Q: What does r²SCAN-D4//PBE0-D3(BJ) give for gaseous Fe(dmamp)2 (dmamp: 1-dimethylamino-2-methyl-2-propoxo) (remark: a ground state's spin is unsure)?
A: The energy of the triplet relative to the quintet is 5.2 kJ/mol and the energy of the broken-symmetry singlet relative to the quintet is 41.1 kJ/mol.